Relaxed structures from a DFT study of Au on Si's site in SiO2 (P3221)

They can include metastable forms and reference structures, such as a clean host or a free molecule. Learned potentials proposed many of the starting structures, and made any amorphous part.

A periodic cell (AuO96Si47, charge +1, net moment 2 μB), relaxed in HSE06:
144
Lattice="-12.4556 4.3147 0 -2.4911 -12.9442 0 7.4733 4.3147 10.9336" pbc="T T T"
Si -6.153 -10.671 0.03
Au -13.7 -6.453 0.022
Si -6.21 -2.068 0.019
Si -1.151 -2.015 0.006
Si -8.622 -6.438 0.067
O -2.271 -6.224 0.553
O -7.188 -6.143 0.73
O -9.765 -1.835 0.705
O -4.779 -1.814 0.713
O -12.209 2.624 0.749
O -7.219 2.575 0.666
O -4.731 -10.378 0.756
O -12.144 -7.116 0.822
O -12.268 -2.601 1.048
O -4.723 -6.879 1.142
O -7.274 -2.546 1.134
O -2.255 -2.449 1.091
O -4.744 1.799 1.124
O -9.712 1.865 1.055
O -9.59 -6.954 1.259
O -2.166 -10.67 1.668
Si -1.233 -6.585 1.736
Si -8.7 -2.281 1.832
Si -3.676 -2.233 1.811
Si -11.108 2.106 1.814
Si -6.183 2.075 1.804
Si -6.133 -6.596 1.87
Si -3.801 -10.69 2.014
Si -11.001 -6.862 1.993
O -1.745 -7.896 2.529
O -9.222 -3.634 2.539
O -4.119 -3.601 2.532
O -11.579 0.715 2.47
O -6.725 0.72 2.482
O -6.616 -7.945 2.608
O -1.691 0.817 2.591
O -11.127 -5.46 2.758
O -1.087 -5.344 2.752
O -8.55 -1.116 2.938
O -3.524 -1.065 2.917
O 1.533 -1.075 2.95
O -6.023 3.208 2.936
O -8.801 4.831 2.939
O -5.974 -5.421 2.961
O -3.783 -9.532 3.118
Si -0.114 -4.315 3.525
Si -10.215 -4.376 3.565
Si -5.073 -4.274 3.644
Si -7.615 0.003 3.62
Si -7.58 -8.663 3.687
Si -2.646 -8.528 3.711
Si -2.598 0.012 3.667
Si -10.025 4.241 3.832
O -11.255 -3.347 4.237
O -6.048 -3.17 4.296
O -1.012 -3.198 4.253
O -8.53 -7.568 4.384
O -3.483 -7.376 4.427
O -3.563 1.041 4.434
O -8.567 1.079 4.359
O 1.496 1.117 4.373
O 0.759 -5.099 4.627
O -1.708 -9.325 4.747
O -9.318 -5.099 4.693
O -6.63 -0.651 4.722
O -1.568 -0.675 4.693
O -4.151 -4.886 4.819
O -4.207 3.553 4.827
O -9.295 3.511 5.055
Si 1.193 -6.475 5.333
Si -6.159 -2.023 5.422
Si -1.092 -2.05 5.379
Si -8.736 -6.392 5.461
Si -3.688 -6.244 5.543
Si -3.708 2.201 5.545
Si 1.292 2.276 5.481
Si -8.697 2.117 5.583
O -9.765 -2.019 5.901
O -4.731 -1.798 6.143
O 0.334 -1.835 6.094
O -7.332 -6.041 6.178
O 2.694 2.575 6.213
O -2.297 -6.007 6.31
O -7.259 2.354 6.258
O -2.29 2.466 6.253
O 0.19 -6.828 6.543
O -7.247 -2.465 6.531
O -2.176 -2.476 6.483
O -4.815 -6.755 6.574
O 0.218 1.784 6.576
O -7.289 6.077 6.59
O 2.737 -2.732 6.708
O -4.756 1.713 6.675
Si -8.733 -2.25 7.105
Si -3.597 -2.275 7.184
Si -1.196 -6.593 7.33
Si -6.241 -6.509 7.27
Si 1.298 -2.307 7.304
Si -1.183 2.013 7.334
Si 3.766 2.086 7.315
Si -6.169 1.998 7.383
O -3.969 -3.746 7.772
O -1.675 -7.997 7.961
O 3.332 -7.844 7.996
O 3.661 -5.217 8.008
O 0.702 -3.623 8.002
O 3.271 0.744 8.048
O -4.2 5.075 8.001
O -1.606 0.632 8.057
O -6.63 0.659 8.197
O -6.059 -5.316 8.362
O -3.473 -1.195 8.379
O 1.435 -1.11 8.377
O -6.054 3.235 8.407
O -1.055 3.172 8.446
O 3.966 3.263 8.402
O -1.015 -5.53 8.526
Si -4.935 -4.316 8.916
Si 4.55 -4.282 8.947
Si 2.421 -8.588 9.101
Si -2.573 -0.083 9.129
Si 2.318 0.016 9.122
Si -5.09 4.317 9.114
Si -0.111 4.292 9.111
Si -0.127 -4.354 9.164
O -5.676 -2.868 9.302
O 3.698 -3.141 9.676
O -3.551 1.003 9.813
O 1.353 1.102 9.817
O -1.032 5.436 9.776
O 1.499 -7.51 9.859
O -1.083 -3.282 9.889
O -5.982 5.409 9.886
O -4.14 -4.99 10.126
O 4.96 -5.325 10.169
O -4.136 3.557 10.167
O 5.895 3.655 10.174
O 0.879 -4.981 10.259
O -1.721 -0.786 10.311
O 3.227 -0.658 10.277
O 0.803 3.629 10.262
Si 3.716 -2.06 10.889
Si -3.69 2.194 10.899
Si -1.157 6.601 10.877

A periodic cell (AuO96Si47, net moment 1 μB), relaxed in HSE06:
144
Lattice="-12.4556 4.3147 0 -2.4911 -12.9442 0 7.4733 4.3147 10.9336" pbc="T T T"
Si -6.209 -2.07 0.02
Si -1.131 -1.986 0.025
Si -6.158 -10.669 0.054
Si -8.669 -6.464 0.084
Au -13.676 -6.432 0.08
O -2.291 -6.226 0.562
O -7.224 -6.161 0.732
O -9.781 -1.838 0.702
O -4.779 -1.82 0.718
O -7.22 2.591 0.673
O -4.769 -10.366 0.811
O -12.208 2.661 0.793
O -12.242 -7.335 0.979
O -12.283 -2.609 1.028
O -9.713 1.877 1.021
O -4.747 -6.895 1.107
O -7.285 -2.523 1.132
O -2.248 -2.43 1.093
O -4.765 1.769 1.12
O -9.631 -6.981 1.262
O -2.173 -10.671 1.702
Si -1.241 -6.583 1.731
Si -6.146 -6.608 1.849
Si -8.717 -2.281 1.83
Si -3.669 -2.232 1.811
Si -11.075 2.149 1.828
Si -6.192 2.07 1.807
Si -3.79 -10.678 2.031
Si -11.07 -6.91 1.985
O -9.223 -3.639 2.531
O -4.1 -3.612 2.517
O -6.754 0.717 2.472
O -11.545 0.755 2.489
O -6.617 -7.951 2.604
O -1.753 -7.863 2.568
O -1.703 0.831 2.617
O -11.157 -5.445 2.685
O -1.057 -5.318 2.715
O -5.965 -5.427 2.935
O -8.577 -1.114 2.935
O -3.525 -1.07 2.923
O -6.006 3.188 2.95
O -10.83 3.266 2.96
O -3.798 -9.521 3.144
O -8.676 4.898 3.127
Si -10.238 -4.41 3.523
Si -0.085 -4.31 3.512
Si -5.065 -4.282 3.621
Si -7.637 0.003 3.618
Si -7.558 -8.681 3.694
Si -2.656 -8.527 3.73
Si -2.597 0.006 3.678
Si -9.958 4.268 3.876
O -11.247 -3.368 4.231
O -6.037 -3.167 4.257
O -0.994 -3.215 4.26
O -8.483 -7.601 4.432
O -8.574 1.083 4.362
O 1.51 1.112 4.408
O -3.495 -7.386 4.47
O -3.572 1.001 4.477
O -9.336 -5.144 4.644
O 0.782 -5.118 4.602
O -6.646 -0.661 4.705
O -1.559 -0.693 4.689
O -1.71 -9.324 4.761
O -4.147 -4.887 4.801
O -4.162 3.53 4.809
O -9.315 3.496 5.127
Si 1.207 -6.492 5.321
Si -1.093 -2.066 5.383
Si -6.16 -2.033 5.397
Si -8.737 -6.396 5.459
Si 1.301 2.282 5.495
Si -3.695 -6.23 5.558
Si -8.707 2.096 5.612
Si -3.7 2.185 5.562
O -9.761 -2.034 5.907
O -4.732 -1.789 6.109
O 0.32 -1.846 6.119
O -7.35 -6.001 6.192
O 2.696 2.603 6.236
O -2.301 -5.989 6.32
O -7.269 2.318 6.286
O -2.277 2.444 6.265
O 0.183 -6.829 6.521
O -7.242 -2.508 6.492
O -2.192 -2.497 6.466
O -4.829 -6.703 6.597
O 0.234 1.786 6.599
O -7.291 6.084 6.593
O 2.713 -2.779 6.707
O -4.754 1.743 6.698
Si -8.705 -2.222 7.105
Si -3.615 -2.278 7.165
Si -1.194 -6.594 7.321
Si -6.259 -6.458 7.291
Si 1.297 -2.32 7.317
Si -1.171 2.001 7.349
Si 3.775 2.11 7.329
Si -6.172 1.996 7.419
O -4.007 -3.74 7.743
O -1.678 -8.003 7.941
O 3.748 -5.166 7.942
O 3.352 -7.805 8.014
O 0.689 -3.621 8.033
O -4.201 5.111 8.008
O -1.584 0.62 8.074
O 3.275 0.776 8.074
O -3.471 -1.185 8.344
O -6.58 0.679 8.26
O -6.092 -5.272 8.388
O 1.455 -1.105 8.368
O -6.065 3.279 8.395
O 3.995 3.29 8.406
O -1.001 -5.551 8.532
O -1.052 3.166 8.457
Si -4.951 -4.271 8.931
Si 4.603 -4.315 9.013
Si 2.447 -8.558 9.111
Si -2.578 -0.095 9.125
Si 2.325 0.019 9.129
Si -5.088 4.338 9.114
Si -0.098 4.287 9.106
Si -0.141 -4.361 9.184
O -5.64 -2.837 9.365
O 3.699 -3.116 9.628
O -3.547 1.006 9.796
O 1.343 1.089 9.829
O -1.007 5.423 9.787
O 1.51 -7.494 9.87
O -1.116 -3.3 9.892
O -5.954 5.432 9.912
O -4.093 -5.005 10.062
O 4.94 -5.271 10.238
O -4.136 3.552 10.151
O 0.834 3.625 10.242
O 5.91 3.674 10.185
O 0.855 -4.98 10.292
O -1.749 -0.808 10.313
O 3.227 -0.652 10.287
Si 3.71 -2.078 10.863
Si -3.702 2.187 10.886
Si -1.145 6.616 10.858

A periodic cell (AuO96Si47, charge -1), relaxed in HSE06:
144
Lattice="-12.4556 4.3147 0 -2.4911 -12.9442 0 7.4733 4.3147 10.9336" pbc="T T T"
Si -6.209 -2.084 0.028
Si -1.112 -1.983 0.017
Si -6.137 -10.647 0.094
Au -13.73 -6.523 0.06
Si -8.69 -6.482 0.094
O -2.298 -6.249 0.553
O -7.243 -6.187 0.747
O -9.793 -1.884 0.703
O -4.787 -1.818 0.732
O -7.213 2.615 0.686
O -12.207 2.66 0.814
O -4.792 -10.295 0.875
O -12.297 -2.639 1.022
O -9.701 1.904 1.001
O -12.307 -7.357 1.055
O -4.76 -6.918 1.101
O -7.289 -2.527 1.139
O -2.253 -2.407 1.068
O -4.771 1.782 1.132
O -9.665 -6.989 1.258
O -2.192 -10.488 1.722
Si -1.251 -6.595 1.73
Si -8.723 -2.295 1.835
Si -3.659 -2.218 1.812
Si -6.194 2.085 1.819
Si -11.052 2.156 1.826
Si -6.15 -6.622 1.853
Si -11.109 -6.921 1.988
Si -3.74 -10.628 2.05
O -4.075 -3.607 2.513
O -11.494 0.741 2.469
O -6.762 0.728 2.476
O -6.622 -7.947 2.637
O -1.792 -7.822 2.608
O -9.21 -3.645 2.559
O -1.694 0.85 2.591
O -11.148 -5.453 2.697
O -1.042 -5.293 2.663
O -5.948 -5.422 2.914
O -8.586 -1.108 2.92
O -3.513 -1.057 2.92
O -10.803 3.244 2.985
O -6.01 3.191 2.976
O -3.88 -9.526 3.237
O -8.653 4.903 3.158
Si -10.244 -4.419 3.534
Si -0.07 -4.299 3.474
Si -5.043 -4.287 3.609
Si -7.638 -0.004 3.615
Si -7.564 -8.677 3.724
Si -2.687 -8.554 3.738
Si -2.58 0.039 3.652
Si -9.935 4.262 3.89
O -11.27 -3.371 4.212
O -6.021 -3.175 4.239
O -0.965 -3.172 4.187
O -8.574 1.066 4.375
O 1.522 1.085 4.443
O -8.485 -7.589 4.457
O -3.493 -7.406 4.515
O -3.572 1.015 4.462
O 0.752 -5.119 4.59
O -9.347 -5.135 4.676
O -6.642 -0.68 4.689
O -1.554 -0.664 4.677
O -1.701 -9.335 4.755
O -4.129 -4.899 4.783
O -4.189 3.532 4.853
O -9.282 3.488 5.139
Si 1.193 -6.494 5.3
Si -1.101 -2.055 5.34
Si -6.159 -2.051 5.39
Si -8.737 -6.386 5.486
Si 1.304 2.28 5.497
Si -3.69 -6.231 5.573
Si -8.709 2.075 5.627
Si -3.707 2.174 5.571
O -9.766 -2.046 5.853
O -4.746 -1.804 6.119
O 0.296 -1.844 6.109
O -7.352 -5.993 6.22
O 2.695 2.61 6.249
O -2.29 -5.986 6.324
O -7.281 2.263 6.33
O -2.29 2.429 6.286
O -2.213 -2.536 6.378
O 0.19 -6.827 6.519
O -7.263 -2.54 6.452
O -4.83 -6.687 6.609
O 0.236 1.799 6.608
O -7.292 6.095 6.622
O 2.678 -2.781 6.695
O -4.76 1.704 6.7
Si -3.61 -2.333 7.144
Si -8.715 -2.199 7.064
Si -1.187 -6.597 7.321
Si -6.249 -6.432 7.323
Si 1.27 -2.316 7.306
Si 3.772 2.132 7.348
Si -6.164 1.958 7.45
Si -1.169 2.006 7.359
O -3.961 -3.819 7.669
O 3.75 -5.087 7.797
O -1.664 -8.009 7.94
O 3.315 -7.749 8.005
O 0.666 -3.608 8.037
O -4.187 5.123 8.028
O -1.552 0.632 8.106
O 3.274 0.8 8.1
O -3.386 -1.215 8.285
O 1.443 -1.09 8.343
O -6.553 0.661 8.325
O -6.077 -5.255 8.41
O -6.045 3.273 8.386
O 3.991 3.324 8.413
O -0.989 -5.565 8.538
O -1.058 3.185 8.454
Si -4.927 -4.212 8.918
Si 4.607 -4.398 8.991
Si 2.462 -8.532 9.118
Si -2.563 -0.12 9.116
Si 2.327 0.003 9.129
Si -5.07 4.326 9.118
Si -0.087 4.289 9.106
Si -0.145 -4.367 9.193
O -5.472 -2.776 9.324
O 3.714 -3.208 9.657
O -3.553 0.968 9.784
O -0.975 5.424 9.806
O 1.543 -7.496 9.933
O -1.127 -3.316 9.902
O 1.351 1.053 9.864
O -5.933 5.406 9.938
O 4.844 -5.552 10.033
O -4.049 -4.994 10.026
O -4.124 3.517 10.143
O 5.95 3.659 10.137
O 0.843 3.599 10.227
O 0.858 -4.98 10.291
O -1.739 -0.817 10.318
O 3.232 -0.715 10.25
Si -1.128 6.649 10.843
Si 3.709 -2.135 10.853
Si -3.713 2.144 10.88

A periodic cell (AuO96Si47, charge +1, net moment 2 μB), relaxed in DD-r2SCAN (41.7% exact exchange):
144
Lattice="-12.2604 4.2471 0 -2.4521 -12.7414 0 7.3562 4.2471 10.7833" pbc="T T T"
Si -6.08 -10.481 0.033
Si -8.552 -6.329 0.047
Si -6.082 -2.002 0.007
Si -1.112 -1.934 0.028
Au -13.487 -6.403 0.08
O -2.215 -6.131 0.52
O -7.03 2.523 0.629
O -4.654 -10.193 0.738
O -7.132 -6.065 0.731
O -9.584 -1.808 0.653
O -4.641 -1.777 0.664
O -11.973 2.633 0.734
O -12.052 -2.605 1.005
O -9.499 1.868 1.041
O -12.177 -7.28 1.068
O -4.658 -6.728 1.141
O -7.115 -2.469 1.137
O -2.159 -2.435 1.124
O -9.541 -6.916 1.154
O -4.621 1.712 1.154
O -2.171 -10.474 1.745
Si -1.195 -6.522 1.693
Si -8.557 -2.265 1.794
Si -3.597 -2.24 1.783
Si -6.068 1.995 1.793
Si -10.887 2.088 1.785
Si -6.077 -6.509 1.85
Si -10.906 -6.861 1.967
Si -3.851 -10.504 2.054
O -1.762 -7.833 2.436
O -9.084 -3.629 2.44
O -4.097 -3.612 2.428
O -11.383 0.686 2.376
O -6.65 0.65 2.423
O -6.521 -7.88 2.537
O -1.7 0.784 2.562
O -10.987 -5.423 2.677
O -1.038 -5.323 2.732
O -8.461 -1.139 2.932
O -3.468 -1.126 2.931
O -5.939 -5.374 2.97
O 1.547 -1.084 2.956
O -5.92 3.085 2.95
O -3.804 -9.348 3.121
O -8.533 4.718 3.057
Si -0.083 -4.256 3.449
Si -10.084 -4.347 3.462
Si -5.038 -4.203 3.579
Si -7.543 -0.003 3.578
Si -7.457 -8.554 3.651
Si -2.645 -8.357 3.674
Si -2.57 -0.033 3.656
Si -9.836 4.179 3.823
O -11.085 -3.281 4.118
O -0.982 -3.136 4.141
O -5.986 -3.061 4.17
O -8.363 -7.442 4.334
O -3.437 -7.165 4.33
O -8.471 1.107 4.27
O 1.483 1.146 4.273
O -3.527 1.005 4.389
O -9.195 -5.017 4.615
O 0.791 -4.991 4.567
O -1.717 -9.137 4.706
O -1.507 -0.656 4.665
O -6.581 -0.601 4.714
O -4.112 -4.731 4.772
O -4.1 3.507 4.782
O -9.237 3.467 5.114
Si 1.217 -6.377 5.23
Si -6.038 -1.969 5.337
Si -1.018 -2.041 5.301
Si -8.561 -6.264 5.388
Si 1.317 2.278 5.393
Si -3.604 -6.067 5.476
Si -8.536 2.103 5.52
Si -3.6 2.168 5.487
O -9.543 -2.021 5.773
O 0.422 -1.885 5.977
O -4.589 -1.762 5.98
O -7.159 -5.891 6.069
O -7.065 2.36 6.081
O -2.158 2.4 6.118
O 2.734 2.581 6.067
O -2.181 -5.87 6.163
O -2.072 -2.474 6.405
O 0.254 -6.727 6.458
O -4.675 -6.592 6.535
O -7.063 -2.449 6.479
O 0.32 1.763 6.531
O -4.609 1.718 6.647
O -7.104 6.012 6.552
O 2.816 -2.731 6.71
Si -8.561 -2.292 6.99
Si -3.51 -2.275 7.053
Si -1.142 -6.497 7.203
Si -6.111 -6.357 7.192
Si 1.339 -2.327 7.216
Si -1.1 1.954 7.233
Si 3.732 2.057 7.206
Si -6.047 2.013 7.256
O -3.919 -3.732 7.583
O -1.663 -7.895 7.781
O -8.981 -3.568 7.842
O 0.75 -3.645 7.886
O -1.531 0.575 7.913
O 3.19 0.713 7.87
O -4.125 5.008 7.861
O 3.59 -5.24 7.957
O -6.587 0.685 8.015
O -3.399 -1.188 8.224
O -5.973 -5.205 8.307
O 1.409 -1.138 8.286
O -5.986 3.217 8.298
O 3.867 3.177 8.345
O -0.994 -5.483 8.429
O -1.032 3.087 8.357
Si 4.407 -4.152 8.745
Si -4.84 -4.184 8.808
Si 2.353 -8.45 8.986
Si -0.15 -4.279 9.038
Si -2.54 -0.073 8.97
Si 2.263 0.028 8.972
Si -0.102 4.232 8.965
Si -5.02 4.299 8.98
O -5.449 -2.75 9.236
O 1.464 -7.301 9.649
O -1.091 -3.151 9.647
O 3.597 -3.074 9.555
O -3.501 1.059 9.573
O -1.009 5.371 9.609
O 1.317 1.117 9.65
O -5.892 5.418 9.706
O 4.866 -5.248 9.96
O -3.984 -4.873 9.955
O 3.185 -0.595 10.132
O -4.108 3.554 10.06
O 0.828 3.622 10.115
O 5.745 3.671 10.124
O 0.784 -4.848 10.211
O -1.749 -0.721 10.206
Si 3.65 -1.982 10.749
Si -3.623 2.18 10.713
Si -1.088 6.532 10.702

A periodic cell (AuO96Si47, net moment 1 μB), relaxed in DD-r2SCAN (41.7% exact exchange):
144
Lattice="-12.2604 4.2471 0 -2.4521 -12.7414 0 7.3562 4.2471 10.7833" pbc="T T T"
Si -6.043 -10.482 0.049
Si -6.08 -2.01 0.015
Si -1.1 -1.926 0.031
Au -13.421 -6.288 0.122
Si -8.529 -6.338 0.086
O -2.206 -6.104 0.524
O -7.033 2.563 0.629
O -7.077 -6.056 0.692
O -9.58 -1.806 0.651
O -4.642 -1.787 0.674
O -11.955 2.622 0.731
O -4.633 -10.215 0.754
O -12.037 -7.257 0.987
O -4.624 -6.765 1.126
O -12.046 -2.576 1.053
O -7.115 -2.471 1.146
O -2.149 -2.395 1.138
O -4.627 1.722 1.143
O -9.487 1.877 1.058
O -9.443 -6.883 1.275
O -2.105 -10.511 1.727
Si -1.208 -6.493 1.712
Si -6.037 -6.513 1.824
Si -8.559 -2.258 1.798
Si -3.588 -2.219 1.797
Si -6.063 2.017 1.784
Si -10.875 2.109 1.801
Si -3.722 -10.533 2.009
Si -10.874 -6.843 1.988
O -11.365 0.716 2.416
O -6.662 0.673 2.402
O -6.519 -7.863 2.528
O -1.762 -7.763 2.509
O -9.082 -3.615 2.456
O -4.058 -3.595 2.455
O -1.684 0.774 2.554
O -10.992 -5.396 2.692
O -1.049 -5.263 2.722
O -5.906 -5.367 2.937
O -8.467 -1.12 2.921
O -3.486 -1.095 2.935
O 1.562 -1.05 2.957
O -5.909 3.096 2.951
O -3.766 -9.406 3.131
O -8.528 4.764 3.108
Si -10.089 -4.327 3.478
Si -0.093 -4.224 3.467
Si -7.449 -8.535 3.645
Si -5.017 -4.206 3.579
Si -7.545 0.016 3.564
Si -2.578 0.01 3.642
Si -2.655 -8.38 3.686
Si -9.832 4.202 3.848
O -11.071 -3.251 4.143
O -5.969 -3.068 4.17
O -0.991 -3.098 4.153
O -8.365 -7.425 4.322
O -8.47 1.123 4.259
O 1.471 1.145 4.317
O -3.492 -7.227 4.38
O -3.542 1.048 4.37
O -9.2 -5.005 4.628
O 0.758 -4.973 4.594
O -1.709 -9.125 4.739
O -6.576 -0.599 4.681
O -1.565 -0.63 4.699
O -4.112 -4.76 4.777
O -4.101 3.543 4.793
O -9.234 3.469 5.128
Si 1.218 -6.348 5.259
Si -6.051 -1.963 5.327
Si -1.059 -2.011 5.321
Si -8.572 -6.261 5.386
Si 1.303 2.285 5.424
Si -3.622 -6.098 5.493
Si -8.564 2.087 5.535
Si -3.619 2.19 5.487
O -9.553 -1.967 5.808
O 0.365 -1.835 6.016
O -4.607 -1.736 5.98
O -7.168 -5.898 6.07
O -7.108 2.319 6.135
O -2.182 2.403 6.144
O 2.718 2.58 6.107
O -2.198 -5.889 6.177
O -2.113 -2.484 6.415
O 0.246 -6.72 6.477
O -7.077 -2.45 6.453
O -7.113 6.003 6.545
O -4.689 -6.574 6.582
O -4.632 1.733 6.637
O 0.297 1.771 6.558
O 2.731 -2.762 6.656
Si -8.553 -2.226 7.027
Si -3.546 -2.257 7.061
Si -1.152 -6.503 7.219
Si -6.14 -6.359 7.209
Si 1.303 -2.322 7.225
Si 3.735 2.055 7.227
Si -6.068 1.964 7.296
Si -1.124 1.955 7.255
O -3.995 -3.697 7.606
O -1.67 -7.905 7.793
O -8.983 -3.537 7.834
O 0.677 -3.621 7.896
O -1.554 0.576 7.942
O 3.204 0.713 7.903
O -4.148 5.005 7.875
O 3.655 -5.195 7.975
O -6.527 0.637 8.06
O -3.427 -1.191 8.25
O -6.033 -5.202 8.324
O 1.416 -1.136 8.295
O -5.999 3.202 8.31
O -1.05 3.088 8.381
O 3.894 3.181 8.354
O -1.013 -5.494 8.451
Si -4.902 -4.185 8.823
Si 4.518 -4.234 8.914
Si 2.377 -8.433 8.984
Si -2.556 -0.085 9
Si 2.272 0.018 8.997
Si -0.107 4.226 8.981
Si -5.041 4.282 8.991
Si -0.165 -4.292 9.066
O -5.561 -2.753 9.255
O 3.624 -3.02 9.476
O -3.514 1.04 9.615
O -1.002 5.37 9.632
O 1.467 -7.313 9.666
O -1.122 -3.196 9.715
O 1.313 1.114 9.657
O -5.901 5.403 9.729
O -4.018 -4.886 9.935
O -4.109 3.546 10.063
O 0.828 3.614 10.125
O 5.779 3.673 10.107
O 4.971 -5.026 10.2
O 0.804 -4.858 10.207
O -1.759 -0.751 10.222
O 3.172 -0.592 10.173
Si 3.673 -2.009 10.717
Si -3.634 2.178 10.737
Si -1.09 6.545 10.709

A periodic cell (AuO96Si47, charge -1), relaxed in DD-r2SCAN (41.7% exact exchange):
144
Lattice="-12.2604 4.2471 0 -2.4521 -12.7414 0 7.3562 4.2471 10.7833" pbc="T T T"
Si -6.085 -2.016 0.023
Si -1.082 -1.91 0.029
Si -6.031 -10.459 0.093
Au -13.505 -6.406 0.115
Si -8.561 -6.355 0.089
O -2.218 -6.135 0.505
O -9.593 -1.837 0.642
O -7.035 2.594 0.631
O -7.108 -6.079 0.702
O -4.652 -1.784 0.687
O -4.671 -10.161 0.841
O -11.954 2.633 0.757
O -12.104 -7.313 1.04
O -12.06 -2.591 1.039
O -9.478 1.906 1.042
O -4.647 -6.791 1.1
O -7.126 -2.474 1.149
O -2.152 -2.37 1.12
O -4.651 1.718 1.144
O -9.49 -6.897 1.26
Si -1.222 -6.502 1.702
O -2.126 -10.376 1.788
Si -6.048 -6.532 1.816
Si -8.573 -2.27 1.795
Si -3.581 -2.209 1.797
Si -6.079 2.027 1.785
Si -10.855 2.121 1.804
Si -3.676 -10.492 2.049
Si -10.926 -6.863 1.977
O -4.031 -3.601 2.438
O -11.322 0.705 2.396
O -6.691 0.68 2.389
O -6.533 -7.866 2.546
O -1.796 -7.726 2.535
O -9.089 -3.624 2.463
O -1.689 0.794 2.558
O -11.005 -5.408 2.68
O -1.045 -5.235 2.666
O -5.888 -5.373 2.911
O -8.483 -1.123 2.909
O -3.481 -1.092 2.939
O 1.588 -1.077 2.992
O -5.919 3.09 2.968
O -8.512 4.771 3.136
O -3.855 -9.396 3.217
Si -0.08 -4.219 3.427
Si -10.11 -4.347 3.468
Si -4.996 -4.217 3.555
Si -7.554 0.006 3.554
Si -2.573 0.029 3.634
Si -7.457 -8.542 3.664
Si -2.682 -8.406 3.686
Si -9.809 4.194 3.868
O -11.106 -3.271 4.116
O -5.951 -3.073 4.127
O -0.96 -3.069 4.095
O -8.369 -7.431 4.344
O -8.474 1.101 4.27
O -3.477 -7.232 4.409
O -3.556 1.039 4.383
O 1.482 1.114 4.364
O -9.219 -5.012 4.627
O 0.735 -4.988 4.568
O -1.705 -9.136 4.73
O -6.569 -0.617 4.652
O -1.566 -0.619 4.698
O -4.1 -4.766 4.758
O -4.121 3.533 4.819
O -9.19 3.46 5.142
Si 1.198 -6.366 5.228
Si -6.044 -1.983 5.298
Si -1.062 -2.011 5.288
Si -8.577 -6.256 5.396
Si 1.306 2.287 5.428
Si -3.617 -6.094 5.501
Si -8.56 2.062 5.55
Si -3.623 2.179 5.499
O -9.562 -2.006 5.743
O -4.612 -1.758 5.969
O 0.352 -1.836 6.007
O -7.173 -5.887 6.075
O 2.719 2.6 6.117
O -2.195 -5.878 6.189
O -7.109 2.248 6.172
O -2.185 2.393 6.155
O -2.121 -2.529 6.347
O -7.091 -2.492 6.39
O 0.245 -6.723 6.464
O -4.694 -6.567 6.578
O 2.703 -2.766 6.648
O 0.305 1.791 6.577
O -7.115 6.02 6.563
O -4.624 1.72 6.66
Si -3.541 -2.305 7.035
Si -8.554 -2.21 6.968
Si -1.148 -6.505 7.218
Si -6.137 -6.335 7.219
Si 1.284 -2.318 7.219
Si 3.735 2.087 7.241
Si -6.055 1.937 7.335
Si -1.121 1.963 7.264
O -3.956 -3.763 7.541
O -1.663 -7.908 7.792
O 3.669 -5.105 7.798
O -8.992 -3.478 7.836
O 0.663 -3.61 7.908
O 3.204 0.749 7.926
O -4.146 5.02 7.876
O -1.527 0.588 7.965
O -6.476 0.631 8.147
O -3.36 -1.21 8.187
O -6.024 -5.186 8.325
O 1.41 -1.118 8.271
O -5.998 3.216 8.301
O -1.06 3.107 8.382
O 3.901 3.225 8.355
O -0.992 -5.511 8.458
Si -4.894 -4.127 8.8
Si 4.52 -4.298 8.894
Si 2.396 -8.395 8.992
Si -2.551 -0.104 8.985
Si 2.273 0.015 8.995
Si -0.104 4.232 8.983
Si -5.03 4.284 8.987
Si -0.168 -4.296 9.078
O -5.452 -2.71 9.2
O 3.628 -3.077 9.469
O -3.521 1.016 9.596
O -0.982 5.376 9.644
O 1.498 -7.292 9.708
O -1.14 -3.207 9.713
O 1.315 1.094 9.681
O -5.879 5.4 9.747
O -3.994 -4.873 9.893
O -4.102 3.523 10.045
O 4.829 -5.267 10.07
O 3.173 -0.633 10.146
O 0.831 3.601 10.117
O 5.81 3.676 10.079
O 0.799 -4.848 10.225
O -1.764 -0.759 10.219
Si 3.665 -2.055 10.694
Si -3.647 2.149 10.722
Si -1.085 6.582 10.69
